First-principles data

## Mg3Zn2In(110) slab (space group No. 123), 6.9 Å film
DFT (PBEsol) results
remark: doubtful
density of states within about 0.2 eV of the Fermi level: 0.353 states/eV per atom